crystal & symmetry & theory & net magnetization [Bohr magnetons per atom] \\
\hline
Be$_{2}$ZnSe$_{3}$ & No. 119 & r2SCAN+rVV10 & 0.00 \\
InBaP$_{2}$N$_{5}$ & No. 19 & r2SCAN+rVV10 & 0.00 \\
AlB$_{4}$P$_{4}$N & No. 160 & r2SCAN meta-GGA & 0.00 \\
V$_{2}$O$_{5}$ & No. 11 & r2SCAN+U+rVV10 & 0.00 \\
Mg2VN2F & P63/mmc & r2SCAN meta-GGA & 0.00 \\
LaAl4Sb5 & P3m1 & r2SCAN meta-GGA & 0.00 \\
AlRu$_{4}$TaTiSi & No. 123 & HSE06 hybrid DFT & 0.00 \\
Ti$_{7}$Si$_{4}$N$_{13}$ & No. 166 & GGA-PBEsol & 0.00 \\
Be15CrO16 & P-4m2 & r2SCAN+U & 0.00 \\
Ca2SnSiO4Br2 & P-1 & r2SCAN+rVV10 & 0.00 \\
HgGa2Te2 & P-3m1 & r2SCAN+rVV10 & 0.00 \\
Sn$_{2}$CoZr$_{6}$ & No. 189 & r2SCAN meta-GGA & 0.00 \\
Al$_{6}$Ca$_{3}$LiO$_{12}$ & No. 186 & r2SCAN meta-GGA & 0.00 \\
V$_{3}$Mn$_{2}$Pb$_{2}$NaO$_{12}$ & No. 142 & r2SCAN+U & 0.00 \\
vaesite (NiS$_{2}$) & - & r2SCAN meta-GGA & 0.00 \\
Mn$_{2}$HF$_{3}$ & No. 14 & r2SCAN+U & 0.00 \\